Relaxed structures from a DFT study of F on C's site at the C core of the basal 90° Shockley partial in SiC (P63mc)

They can include metastable forms and reference structures, such as a clean host or a free molecule. Learned potentials proposed many of the starting structures, and made any amorphous part.

The defect in the dipole's cell (C447FSi448, charge -1), relaxed in r2SCAN:
896
Lattice="19.5304 -20.1947 -1.4829 17.7455 20.1947 1.5496 0 0 12.3107" pbc="T T T"
C 19.095 -17.973 -0.007
Si 20.897 -17.352 0.003
C 20.982 -15.456 0.015
C 15.687 -15.423 -0.001
Si 17.462 -14.802 0.009
Si 22.778 -14.837 0.023
C 17.499 -12.908 0.023
C 22.816 -12.929 0.036
Si 15.736 -12.273 0.019
Si 21.043 -12.292 0.033
Si 26.391 -12.329 0.048
C 10.429 -10.406 0.022
C 15.736 -10.394 0.03
C 21.053 -10.395 0.043
Si 13.963 -9.771 0.026
Si 19.274 -9.762 0.04
C 8.648 -7.938 0.016
C 13.942 -7.894 0.034
Si 10.419 -7.333 0.028
Si 15.698 -7.255 0.043
C 10.411 -5.481 0.035
C 31.806 -5.32 0.035
Si 6.914 -4.871 0.025
Si 12.148 -4.801 0.048
Si 28.177 -4.579 0.038
C 6.964 -3.007 0.022
C 33.723 -2.814 0.012
C 28.167 -2.604 0.005
Si 5.283 -2.263 -0.014
Si 31.958 -2.151 -0.01
C 26.4 -10.406 0.054
Si 24.621 -9.756 0.053
C 19.252 -7.866 0.05
C 24.616 -7.837 0.063
C 29.97 -7.83 0.053
Si 21.024 -7.234 0.059
Si 26.399 -7.184 0.066
C 15.649 -5.374 0.054
C 20.973 -5.342 0.074
C 26.383 -5.261 0.079
Si 17.397 -4.727 0.064
Si 22.741 -4.696 0.086
C 12.097 -2.936 0.059
C 17.291 -2.836 0.078
C 22.628 -2.802 0.113
Si 10.341 -2.325 0.073
Si 15.493 -2.217 0.07
Si 20.8 -2.188 0.099
Si 26.227 -2.077 0.129
C 10.174 -0.523 0.08
C 15.295 -0.333 0.074
C 20.589 -0.304 0.116
Si 7.278 0.211 0.114
Si 13.466 0.272 0.077
Si 18.783 0.322 0.094
Si 24.052 0.369 0.185
C 25.845 -0.221 0.296
C 29.615 -0.195 1.31
Si 31.404 0.387 1.437
Si 18.242 -17.335 1.534
C 18.327 -15.443 1.547
Si 14.832 -14.773 1.539
C 4.399 -2.885 1.52
C 30.992 -2.761 1.541
Si 2.678 -2.219 1.506
Si 34.656 -2.187 1.547
Si 29.204 -2.052 1.506
C 7.947 -0.564 1.513
C 2.851 -0.324 1.481
C 34.863 -0.293 1.51
Si 4.653 0.285 1.494
Si 36.665 0.33 1.533
C 4.91 2.176 1.493
C 31.582 2.276 1.509
Si 6.758 2.753 1.507
Si 33.357 2.883 1.529
Si 28.166 3.025 1.528
C 6.818 4.661 1.511
C 28.18 4.873 1.544
Si 8.632 5.265 1.547
Si 29.949 5.457 1.545
C 8.638 7.206 1.546
C 12.206 9.772 1.547
Si 10.429 10.431 1.542
C 15.796 12.307 1.538
Si 17.579 12.929 1.54
Si 12.238 12.97 1.532
C 17.634 14.821 1.527
C 22.892 14.756 1.549
Si 19.424 15.449 1.531
Si 14.091 15.482 1.517
C 19.535 17.344 1.512
Si 17.793 17.992 1.502
C 23.653 -15.476 1.564
Si 20.112 -14.817 1.557
C 25.489 -12.953 1.584
C 14.856 -12.891 1.555
C 20.152 -12.917 1.569
Si 13.092 -12.264 1.552
Si 18.384 -12.284 1.565
Si 23.714 -12.304 1.58
C 13.087 -10.398 1.563
C 18.389 -10.395 1.575
C 23.726 -10.396 1.589
Si 11.312 -9.792 1.562
Si 16.614 -9.763 1.572
Si 21.944 -9.76 1.586
Si 27.291 -9.757 1.596
C 11.299 -7.929 1.567
C 16.59 -7.874 1.581
C 21.929 -7.855 1.596
C 27.295 -7.826 1.601
Si 7.769 -7.342 1.557
Si 13.055 -7.288 1.574
Si 18.353 -7.243 1.59
Si 23.708 -7.215 1.604
Si 29.077 -7.177 1.591
C 7.779 -5.491 1.554
C 13.024 -5.423 1.585
C 18.299 -5.356 1.603
C 23.668 -5.315 1.62
C 29.089 -5.24 1.579
Si 9.541 -4.876 1.573
Si 14.757 -4.748 1.595
Si 20.057 -4.715 1.615
Si 30.919 -4.663 1.571
Si 25.446 -4.649 1.627
C 9.549 -3.043 1.584
C 14.669 -2.861 1.607
C 19.943 -2.823 1.633
Si 7.852 -2.372 1.56
Si 12.882 -2.254 1.604
Si 18.133 -2.202 1.622
C 12.659 -0.377 1.623
C 17.935 -0.317 1.631
Si 10.763 0.179 1.615
Si 16.116 0.305 1.624
C 10.519 2.087 1.581
C 15.948 2.2 1.606
C 21.257 2.23 1.627
C 26.432 2.392 1.635
Si 12.309 2.759 1.59
Si 17.707 2.834 1.61
Si 22.992 2.878 1.635
C 12.245 4.668 1.573
C 17.622 4.725 1.593
C 22.927 4.763 1.605
Si 14.025 5.326 1.579
Si 19.384 5.364 1.597
Si 24.667 5.436 1.595
C 13.995 7.237 1.566
C 19.344 7.258 1.58
C 24.647 7.306 1.579
C 29.955 7.326 1.561
Si 12.205 7.855 1.558
Si 17.561 7.878 1.573
Si 22.872 7.899 1.58
Si 28.181 7.931 1.563
C 17.551 9.769 1.559
C 22.858 9.771 1.569
Si 15.775 10.405 1.552
Si 21.088 10.397 1.564
Si 26.399 10.392 1.57
C 21.094 12.281 1.551
Si 22.865 12.885 1.557
C 25.355 -2.748 1.663
Si 23.492 -2.158 1.658
C 23.227 -0.28 1.708
Si 21.428 0.338 1.661
Si 26.625 0.547 1.878
Si 28.829 0.551 2.812
C 5.458 -0.356 3.02
C 32.227 -0.263 2.991
Si 7.335 0.209 3.006
Si 2.025 0.316 3.027
Si 34.025 0.348 3.044
C 7.646 2.109 3.037
C 2.223 2.208 3.03
C 29.007 2.398 3.047
Si 4.04 2.82 3.038
C 16.879 17.36 3.045
C 19.094 -17.972 3.077
Si 20.896 -17.351 3.09
C 20.982 -15.455 3.098
C 15.687 -15.423 3.076
Si 17.462 -14.802 3.087
Si 22.778 -14.835 3.107
C 17.499 -12.908 3.101
C 22.816 -12.927 3.117
Si 15.737 -12.273 3.096
Si 21.043 -12.291 3.112
Si 26.391 -12.327 3.13
C 10.43 -10.407 3.099
C 15.736 -10.395 3.107
C 21.053 -10.395 3.121
C 26.399 -10.405 3.133
Si 13.963 -9.772 3.105
Si 19.273 -9.762 3.117
Si 24.62 -9.755 3.131
C 8.649 -7.945 3.096
C 13.942 -7.897 3.114
C 19.252 -7.866 3.128
C 24.616 -7.837 3.141
C 29.97 -7.83 3.13
Si 10.417 -7.332 3.106
Si 15.697 -7.255 3.121
Si 21.024 -7.234 3.136
Si 26.399 -7.184 3.143
C 10.407 -5.483 3.113
C 15.649 -5.375 3.134
C 31.806 -5.32 3.113
Si 6.922 -4.846 3.086
Si 12.144 -4.808 3.125
Si 17.395 -4.727 3.143
Si 28.177 -4.579 3.116
C 6.975 -2.996 3.07
C 12.097 -2.943 3.139
C 33.725 -2.814 3.09
C 28.167 -2.604 3.082
Si 10.332 -2.371 3.133
Si 5.297 -2.249 3.056
Si 31.959 -2.151 3.068
C 13.248 2.163 3.139
C 34.2 2.239 3.067
Si 9.532 2.652 3.099
Si 15.02 2.809 3.139
Si 30.766 2.947 3.054
C 9.525 4.608 3.095
C 14.941 4.705 3.122
C 20.283 4.738 3.14
C 25.549 4.836 3.135
C 30.812 4.82 3.079
Si 5.929 5.323 3.055
Si 11.318 5.28 3.106
Si 16.713 5.349 3.127
Si 22.036 5.384 3.14
Si 27.303 5.472 3.093
C 11.311 7.211 3.097
C 16.674 7.25 3.113
C 22 7.27 3.122
C 27.297 7.333 3.101
Si 9.531 7.853 3.086
Si 14.886 7.867 3.105
Si 20.223 7.883 3.117
Si 25.523 7.92 3.114
C 9.537 9.781 3.08
C 14.882 9.769 3.092
C 20.207 9.766 3.104
C 25.513 9.78 3.11
Si 13.104 10.411 3.084
Si 18.437 10.402 3.096
Si 23.739 10.391 3.107
C 13.123 12.325 3.073
C 18.452 12.296 3.083
C 23.739 12.262 3.098
Si 14.915 12.941 3.073
Si 20.227 12.916 3.087
C 14.967 14.838 3.059
C 20.274 14.802 3.075
Si 22.053 15.418 3.085
Si 16.768 15.462 3.062
C 20.972 -5.342 3.151
C 26.383 -5.261 3.156
Si 22.74 -4.696 3.163
C 17.287 -2.836 3.158
C 22.627 -2.802 3.191
Si 15.488 -2.216 3.153
Si 20.8 -2.188 3.176
Si 26.227 -2.077 3.206
C 10.179 -0.557 3.171
C 15.274 -0.334 3.169
C 20.589 -0.305 3.192
Si 13.424 0.263 3.181
Si 18.782 0.321 3.17
C 18.616 2.214 3.152
C 23.872 2.261 3.181
Si 20.364 2.851 3.16
Si 25.572 2.974 3.171
Si 24.053 0.37 3.262
C 25.846 -0.221 3.373
C 29.615 -0.195 4.387
C 7.955 -0.529 4.465
Si 31.404 0.387 4.514
Si 18.239 -17.334 4.614
C 23.656 -15.478 4.649
C 18.325 -15.442 4.626
Si 14.832 -14.773 4.616
Si 20.11 -14.815 4.636
C 14.856 -12.891 4.632
C 20.151 -12.915 4.648
Si 13.092 -12.264 4.63
Si 18.383 -12.283 4.643
C 13.087 -10.399 4.641
Si 11.312 -9.793 4.639
Si 16.614 -9.762 4.649
C 11.3 -7.932 4.644
Si 7.768 -7.338 4.63
C 7.778 -5.487 4.625
Si 30.919 -4.663 4.648
C 4.403 -2.882 4.594
C 30.992 -2.761 4.618
Si 7.845 -2.336 4.582
Si 2.683 -2.217 4.586
Si 34.656 -2.187 4.627
Si 29.204 -2.052 4.583
C 2.858 -0.322 4.571
C 34.861 -0.293 4.593
Si 4.671 0.285 4.568
Si 36.663 0.33 4.621
C 4.912 2.181 4.577
C 31.582 2.276 4.586
Si 6.759 2.773 4.572
Si 33.357 2.883 4.606
Si 28.166 3.025 4.606
C 6.813 4.68 4.596
C 28.18 4.873 4.621
Si 8.628 5.274 4.624
Si 29.949 5.456 4.622
C 8.638 7.212 4.624
C 13.993 7.234 4.644
C 29.955 7.325 4.639
Si 12.205 7.856 4.634
Si 17.561 7.878 4.65
Si 28.182 7.93 4.641
C 12.206 9.773 4.624
C 17.55 9.769 4.636
C 22.857 9.769 4.647
Si 10.429 10.431 4.619
Si 15.775 10.405 4.628
Si 21.088 10.397 4.641
Si 26.399 10.39 4.649
C 15.795 12.307 4.615
C 21.095 12.281 4.628
Si 17.578 12.929 4.618
Si 22.867 12.889 4.634
Si 12.238 12.971 4.609
C 17.631 14.821 4.606
C 22.896 14.759 4.624
Si 19.42 15.448 4.611
Si 14.091 15.483 4.595
C 19.526 17.343 4.597
Si 17.788 17.992 4.585
C 17.968 19.888 4.564
C 25.49 -12.955 4.669
Si 23.715 -12.303 4.66
C 18.389 -10.395 4.653
C 23.726 -10.396 4.667
Si 21.944 -9.76 4.663
Si 27.291 -9.755 4.674
C 16.589 -7.874 4.66
C 21.93 -7.855 4.674
C 27.295 -7.824 4.679
Si 13.054 -7.289 4.653
Si 18.353 -7.243 4.668
Si 23.708 -7.215 4.681
Si 29.077 -7.176 4.668
C 13.021 -5.422 4.666
C 18.3 -5.356 4.681
C 23.668 -5.315 4.697
C 29.089 -5.24 4.657
Si 9.536 -4.873 4.651
Si 14.753 -4.747 4.674
Si 20.058 -4.716 4.692
Si 25.446 -4.649 4.705
C 9.545 -3.034 4.673
C 14.659 -2.858 4.689
C 19.944 -2.823 4.711
C 25.355 -2.748 4.741
Si 12.867 -2.25 4.686
Si 18.134 -2.202 4.699
Si 23.492 -2.159 4.735
C 12.576 -0.379 4.744
C 17.941 -0.317 4.707
Si 16.126 0.306 4.697
Si 21.429 0.338 4.737
C 10.487 2.075 4.666
C 15.952 2.201 4.679
C 21.258 2.23 4.704
C 26.432 2.392 4.713
Si 12.295 2.746 4.667
Si 17.71 2.836 4.685
Si 22.992 2.878 4.712
C 12.237 4.66 4.651
C 17.623 4.726 4.669
C 22.927 4.763 4.683
Si 14.021 5.322 4.655
Si 19.385 5.365 4.673
Si 24.668 5.436 4.672
C 19.344 7.258 4.658
C 24.647 7.306 4.656
Si 22.872 7.898 4.658
C 23.228 -0.279 4.785
Si 10.593 0.16 4.771
Si 26.625 0.547 4.956
Si 7.328 0.225 5.945
Si 28.829 0.551 5.889
Si 6.923 -4.844 6.15
C 6.98 -2.987 6.127
Si 5.302 -2.252 6.125
Si 31.958 -2.151 6.146
C 5.505 -0.359 6.104
C 32.225 -0.263 6.069
Si 2.045 0.316 6.117
Si 34.022 0.349 6.123
C 7.654 2.113 6.101
C 2.231 2.209 6.115
C 34.198 2.24 6.146
C 29.007 2.398 6.124
Si 4.054 2.816 6.123
Si 30.765 2.947 6.131
Si 5.934 5.318 6.143
C 14.966 14.838 6.138
Si 16.768 15.462 6.142
C 16.878 17.36 6.127
C 19.093 -17.971 6.154
Si 20.895 -17.348 6.166
C 20.98 -15.453 6.175
C 15.686 -15.423 6.154
Si 17.461 -14.801 6.165
Si 22.777 -14.834 6.185
C 17.498 -12.907 6.178
C 22.815 -12.927 6.195
Si 15.736 -12.273 6.174
Si 21.043 -12.29 6.19
Si 26.392 -12.324 6.209
C 10.43 -10.406 6.177
C 15.735 -10.394 6.185
C 21.053 -10.394 6.199
C 26.4 -10.403 6.212
Si 13.962 -9.771 6.183
Si 19.273 -9.761 6.195
Si 24.62 -9.755 6.209
C 8.648 -7.943 6.172
C 13.941 -7.894 6.193
C 19.253 -7.866 6.205
C 24.616 -7.836 6.218
C 29.97 -7.829 6.208
Si 10.418 -7.336 6.181
Si 15.697 -7.254 6.199
Si 21.024 -7.234 6.214
Si 26.399 -7.183 6.221
C 10.407 -5.487 6.19
C 15.648 -5.374 6.212
C 20.973 -5.342 6.229
C 26.383 -5.26 6.234
C 31.806 -5.32 6.191
Si 12.141 -4.807 6.204
Si 17.396 -4.727 6.221
Si 22.741 -4.696 6.241
Si 28.177 -4.579 6.193
C 12.091 -2.931 6.225
C 17.288 -2.836 6.236
C 33.723 -2.814 6.169
C 28.167 -2.604 6.16
Si 10.328 -2.395 6.234
Si 15.49 -2.216 6.227
C 15.289 -0.332 6.237
Si 13.458 0.275 6.233
Si 18.788 0.322 6.245
C 13.265 2.172 6.206
C 18.618 2.216 6.228
Si 9.543 2.68 6.176
Si 15.032 2.817 6.21
Si 20.365 2.852 6.237
Si 25.572 2.974 6.249
C 9.528 4.621 6.175
C 14.946 4.711 6.198
C 20.284 4.739 6.217
C 25.549 4.836 6.212
C 30.811 4.82 6.157
Si 11.324 5.289 6.182
Si 16.717 5.353 6.203
Si 22.036 5.384 6.217
Si 27.303 5.473 6.17
C 11.313 7.217 6.175
C 16.676 7.252 6.19
C 22 7.27 6.2
C 27.298 7.333 6.178
Si 9.532 7.858 6.163
Si 14.888 7.87 6.18
Si 20.223 7.884 6.195
Si 25.523 7.919 6.192
C 9.537 9.784 6.158
C 14.882 9.771 6.168
C 20.208 9.767 6.181
C 25.513 9.779 6.188
Si 13.104 10.413 6.161
Si 18.437 10.402 6.174
Si 23.739 10.391 6.184
C 13.123 12.326 6.15
C 18.452 12.297 6.16
C 23.739 12.263 6.174
Si 14.915 12.942 6.151
Si 20.228 12.917 6.164
C 20.276 14.803 6.153
Si 22.056 15.422 6.158
C 22.628 -2.802 6.268
Si 20.802 -2.188 6.253
Si 26.227 -2.077 6.284
C 20.592 -0.304 6.269
Si 24.053 0.37 6.339
C 23.872 2.261 6.258
C 9.916 -0.571 6.465
C 25.846 -0.221 6.451
C 8.388 -0.556 7.182
C 29.614 -0.195 7.465
Si 7.892 -2.366 7.602
Si 31.402 0.387 7.592
C 17.978 19.889 7.649
Si 18.237 -17.333 7.69
C 23.658 -15.478 7.722
C 18.324 -15.441 7.703
Si 14.832 -14.773 7.694
Si 20.108 -14.814 7.713
C 25.492 -12.959 7.744
C 14.856 -12.89 7.71
C 20.15 -12.915 7.725
Si 13.091 -12.264 7.708
Si 18.383 -12.283 7.72
Si 23.716 -12.305 7.737
C 13.086 -10.398 7.719
C 18.389 -10.395 7.731
C 23.727 -10.397 7.744
Si 11.312 -9.792 7.717
Si 16.614 -9.762 7.727
Si 21.944 -9.76 7.741
C 11.299 -7.929 7.723
C 16.59 -7.874 7.737
Si 7.766 -7.339 7.706
Si 13.053 -7.284 7.733
Si 18.354 -7.243 7.745
Si 29.077 -7.176 7.746
C 7.777 -5.484 7.697
C 13.018 -5.412 7.746
C 29.089 -5.239 7.735
Si 9.542 -4.897 7.733
Si 30.919 -4.663 7.726
C 4.421 -2.885 7.671
C 30.991 -2.761 7.696
Si 2.699 -2.216 7.665
Si 34.656 -2.187 7.704
Si 29.204 -2.052 7.661
C 2.905 -0.323 7.655
C 34.86 -0.293 7.67
Si 4.758 0.278 7.67
Si 36.662 0.331 7.697
C 10.555 2.108 7.726
C 4.944 2.175 7.664
C 31.581 2.276 7.664
Si 6.796 2.736 7.654
Si 12.338 2.782 7.735
Si 33.355 2.883 7.684
Si 28.166 3.025 7.684
C 6.832 4.656 7.686
C 12.256 4.684 7.726
C 17.625 4.728 7.747
C 28.18 4.873 7.699
Si 8.637 5.282 7.704
Si 14.035 5.336 7.732
Si 29.949 5.456 7.7
C 8.639 7.216 7.702
C 14 7.243 7.721
C 19.345 7.259 7.736
C 24.647 7.306 7.735
C 29.955 7.325 7.716
Si 12.209 7.863 7.711
Si 17.563 7.879 7.728
Si 22.872 7.898 7.736
Si 28.182 7.931 7.719
C 12.208 9.777 7.701
C 17.551 9.771 7.714
C 22.858 9.77 7.725
Si 10.429 10.433 7.697
Si 15.776 10.406 7.706
Si 21.088 10.398 7.718
Si 26.398 10.39 7.726
C 15.795 12.308 7.693
C 21.096 12.282 7.705
Si 17.579 12.929 7.696
Si 22.868 12.89 7.708
Si 12.238 12.971 7.687
C 17.634 14.821 7.684
C 22.898 14.76 7.699
Si 19.424 15.45 7.689
Si 14.091 15.483 7.673
C 19.533 17.344 7.679
Si 17.793 17.993 7.666
Si 27.292 -9.754 7.752
C 21.93 -7.855 7.752
C 27.295 -7.824 7.757
Si 23.708 -7.215 7.759
C 18.301 -5.357 7.758
C 23.668 -5.315 7.775
Si 14.756 -4.747 7.752
Si 20.059 -4.716 7.77
Si 25.447 -4.649 7.782
C 9.553 -3.073 7.756
C 14.663 -2.858 7.768
C 19.946 -2.823 7.788
C 25.355 -2.748 7.819
Si 12.879 -2.254 7.766
Si 18.138 -2.201 7.775
Si 23.493 -2.158 7.813
C 12.659 -0.369 7.792
C 17.948 -0.316 7.781
Si 10.839 0.205 7.843
Si 16.139 0.31 7.769
Si 21.429 0.338 7.815
C 15.956 2.205 7.755
C 21.257 2.23 7.782
C 26.431 2.392 7.791
Si 17.713 2.838 7.762
Si 22.992 2.878 7.79
C 22.927 4.763 7.76
Si 19.387 5.366 7.751
Si 24.668 5.436 7.75
C 23.228 -0.279 7.863
Si 26.625 0.547 8.034
Si 8.12 0.209 8.857
Si 28.828 0.551 8.967
C 32.224 -0.263 9.146
C 19.093 -17.971 9.228
Si 20.895 -17.348 9.237
C 20.98 -15.453 9.25
C 15.686 -15.423 9.232
Si 17.461 -14.801 9.242
C 8.647 -7.938 9.25
Si 6.937 -4.841 9.221
C 7.027 -2.933 9.205
C 33.723 -2.814 9.246
C 28.167 -2.604 9.238
Si 5.322 -2.238 9.196
Si 31.958 -2.151 9.223
C 5.665 -0.393 9.157
Si 2.049 0.316 9.178
Si 34.021 0.349 9.199
C 7.811 2.07 9.176
C 2.233 2.21 9.185
C 34.197 2.24 9.223
C 29.007 2.398 9.202
Si 4.057 2.817 9.189
Si 30.765 2.947 9.209
C 9.558 4.649 9.248
C 30.811 4.82 9.235
Si 5.938 5.311 9.216
Si 27.303 5.473 9.248
Si 9.535 7.859 9.242
C 9.538 9.784 9.237
C 14.883 9.773 9.247
Si 13.105 10.414 9.24
C 13.123 12.326 9.229
C 18.454 12.298 9.238
Si 14.915 12.942 9.229
Si 20.231 12.918 9.241
C 14.967 14.838 9.216
C 20.28 14.803 9.231
Si 22.061 15.423 9.231
Si 16.768 15.462 9.219
C 16.878 17.359 9.204
Si 22.776 -14.835 9.257
C 17.498 -12.907 9.256
C 22.814 -12.928 9.271
Si 15.736 -12.273 9.252
Si 21.042 -12.291 9.267
Si 26.393 -12.326 9.284
C 10.429 -10.405 9.255
C 15.736 -10.394 9.263
C 21.053 -10.395 9.277
C 26.4 -10.405 9.288
Si 13.963 -9.771 9.26
Si 19.274 -9.762 9.273
Si 24.621 -9.756 9.286
C 13.942 -7.895 9.268
C 19.253 -7.866 9.283
C 24.616 -7.837 9.296
C 29.97 -7.829 9.286
Si 10.419 -7.337 9.264
Si 15.698 -7.255 9.276
Si 21.025 -7.234 9.292
Si 26.399 -7.183 9.299
C 10.407 -5.486 9.275
C 15.651 -5.374 9.288
C 20.973 -5.342 9.307
C 26.383 -5.261 9.312
C 31.806 -5.32 9.269
Si 12.132 -4.789 9.282
Si 17.398 -4.727 9.298
Si 22.741 -4.696 9.319
Si 28.177 -4.579 9.271
C 12.059 -2.9 9.299
C 17.293 -2.836 9.311
C 22.629 -2.802 9.346
Si 10.285 -2.318 9.287
Si 15.499 -2.215 9.305
Si 20.802 -2.188 9.331
C 15.311 -0.33 9.308
C 20.592 -0.304 9.347
Si 13.498 0.285 9.314
Si 18.788 0.323 9.324
C 13.274 2.181 9.284
C 18.617 2.216 9.307
C 23.871 2.261 9.336
Si 9.633 2.735 9.257
Si 15.04 2.823 9.29
Si 20.365 2.852 9.315
Si 25.572 2.974 9.327
C 14.951 4.716 9.277
C 20.284 4.739 9.295
C 25.549 4.836 9.29
Si 11.345 5.309 9.261
Si 16.72 5.355 9.282
Si 22.036 5.384 9.295
C 11.32 7.228 9.252
C 16.678 7.254 9.268
C 22.001 7.27 9.278
C 27.297 7.333 9.256
Si 14.89 7.874 9.26
Si 20.223 7.885 9.273
Si 25.522 7.92 9.27
C 20.208 9.769 9.26
C 25.513 9.781 9.266
Si 18.438 10.403 9.252
Si 23.739 10.392 9.262
C 23.738 12.264 9.251
Si 26.227 -2.077 9.362
C 9.945 -0.438 9.365
Si 24.052 0.369 9.418
C 25.845 -0.221 9.529
C 29.614 -0.195 10.543
C 4.424 -2.882 10.743
Si 2.698 -2.217 10.731
Si 29.203 -2.052 10.739
C 2.911 -0.325 10.702
C 34.86 -0.293 10.744
Si 4.764 0.274 10.67
Si 31.402 0.387 10.67
C 4.95 2.166 10.711
C 31.581 2.276 10.742
Si 6.807 2.703 10.707
C 6.839 4.633 10.741
Si 17.795 17.993 10.74
C 17.981 19.889 10.719
Si 18.239 -17.334 10.766
C 23.658 -15.483 10.791
C 18.325 -15.442 10.78
Si 14.832 -14.773 10.772
Si 20.109 -14.815 10.789
C 25.492 -12.963 10.814
C 14.856 -12.891 10.788
C 20.15 -12.916 10.802
Si 13.091 -12.265 10.786
Si 18.383 -12.283 10.798
Si 23.716 -12.306 10.812
C 13.087 -10.399 10.796
C 18.389 -10.395 10.808
C 23.727 -10.398 10.821
Si 11.313 -9.793 10.795
Si 16.614 -9.763 10.805
Si 21.944 -9.761 10.819
Si 27.292 -9.756 10.829
C 11.301 -7.931 10.801
C 16.59 -7.875 10.814
C 21.93 -7.856 10.83
C 27.295 -7.825 10.835
Si 7.768 -7.333 10.785
Si 13.055 -7.284 10.806
Si 18.354 -7.243 10.823
Si 23.708 -7.215 10.837
Si 29.077 -7.176 10.824
C 7.778 -5.467 10.783
C 13.02 -5.413 10.814
C 18.301 -5.357 10.836
C 29.089 -5.24 10.813
Si 9.55 -4.879 10.811
Si 14.756 -4.746 10.826
Si 20.059 -4.716 10.847
Si 30.919 -4.663 10.804
C 9.546 -3.017 10.832
C 14.665 -2.857 10.836
C 30.991 -2.761 10.774
Si 7.822 -2.571 10.81
Si 12.88 -2.245 10.838
Si 34.656 -2.187 10.78
C 12.66 -0.363 10.829
Si 36.662 0.331 10.767
C 10.557 2.117 10.81
C 15.955 2.204 10.836
Si 12.338 2.779 10.824
Si 17.712 2.838 10.842
Si 33.355 2.883 10.762
Si 28.166 3.025 10.761
C 12.258 4.683 10.805
C 17.625 4.728 10.826
C 22.927 4.763 10.838
C 28.18 4.873 10.777
Si 8.64 5.272 10.781
Si 14.035 5.335 10.813
Si 19.386 5.366 10.829
Si 24.667 5.436 10.828
Si 29.949 5.456 10.778
C 8.639 7.21 10.78
C 14 7.243 10.8
C 19.345 7.259 10.813
C 24.647 7.306 10.812
C 29.954 7.326 10.794
Si 12.209 7.862 10.793
Si 17.563 7.879 10.806
Si 22.872 7.899 10.814
Si 28.181 7.931 10.796
C 12.208 9.777 10.781
C 17.551 9.771 10.792
C 22.858 9.771 10.803
Si 10.43 10.433 10.776
Si 15.776 10.406 10.785
Si 21.09 10.4 10.797
Si 26.398 10.392 10.804
C 15.796 12.308 10.771
C 21.1 12.287 10.784
Si 17.58 12.929 10.774
Si 22.873 12.894 10.787
Si 12.238 12.971 10.765
C 17.635 14.821 10.761
C 22.909 14.774 10.776
Si 19.425 15.448 10.765
Si 14.091 15.482 10.75
C 19.536 17.342 10.751
C 23.668 -5.315 10.853
Si 25.446 -4.649 10.86
C 19.946 -2.823 10.866
C 25.355 -2.748 10.897
Si 18.138 -2.202 10.854
Si 23.492 -2.158 10.891
C 17.948 -0.316 10.86
C 23.227 -0.28 10.941
Si 10.791 0.209 10.88
Si 16.139 0.309 10.851
Si 21.427 0.338 10.894
C 21.257 2.23 10.861
C 26.432 2.392 10.868
Si 22.992 2.878 10.868
F 7.795 -0.776 11.003
Si 26.625 0.547 11.112
Si 28.828 0.551 12.045
C 32.226 -0.263 12.223
Si 2.046 0.314 12.24
C 5.493 -0.362 12.258
Si 34.023 0.349 12.276
C 7.673 2.045 12.256
C 2.234 2.207 12.253
C 34.198 2.24 12.3
C 29.007 2.398 12.28
Si 9.573 2.648 12.336
Si 4.057 2.812 12.255
Si 30.765 2.947 12.287
C 9.529 4.603 12.326
C 30.811 4.82 12.313
Si 5.937 5.307 12.279
Si 11.326 5.283 12.339
Si 27.303 5.473 12.326
C 11.312 7.213 12.329
C 16.677 7.252 12.346
C 27.297 7.334 12.334
Si 9.532 7.854 12.32
Si 14.889 7.871 12.339
Si 25.522 7.92 12.347
C 9.537 9.781 12.314
C 14.883 9.771 12.325
C 20.208 9.768 12.336
C 25.513 9.781 12.344
Si 13.104 10.413 12.319
Si 18.438 10.403 12.33
Si 23.74 10.394 12.34
C 13.123 12.326 12.307
C 18.454 12.298 12.315
C 23.74 12.269 12.33
Si 14.915 12.942 12.307
Si 20.23 12.917 12.319
C 14.967 14.838 12.293
C 20.281 14.804 12.307
Si 22.062 15.421 12.312
Si 16.768 15.462 12.295
C 16.878 17.359 12.278
C 13.265 2.172 12.369
C 18.615 2.215 12.387
C 23.872 2.261 12.414
Si 15.031 2.815 12.372
Si 20.364 2.851 12.394
Si 25.572 2.974 12.404
C 14.947 4.711 12.356
C 20.283 4.738 12.373
C 25.549 4.836 12.368
Si 16.717 5.352 12.361
Si 22.036 5.384 12.373
C 22 7.27 12.355
Si 20.223 7.884 12.35
C 17.98 19.888 13.787
